crystal & symmetry & system & theory & magnetic moment per atom [Bohr magnetons per atom] \\
\hline
trigonal Li3CeBi2 & P-3m1 & - & GGA-PBEsol & 0.2 \\
rhombohedral Co3PtAl4 & R3 & - & TM & 0.2 \\
rhombohedral Ta2W3Mn & R-3m & - & r2SCAN+rVV10 & 0.4 \\
orthorhombic HfV2S4 & Imma & - & HSE & 0.0 \\
GdPd2In & Fm-3m & +1% biaxial strain in the (001) plane & HSE & 1.8 \\
FePt2Ni & Cmmm & - & PBEsol+SOC & 1.2 \\
trigonal RbScMnCl6 & P312 & - & revPBE0 & 0.6 \\
Mn2RuC6As6 & P-31m & - & r2SCANh & 0.7 \\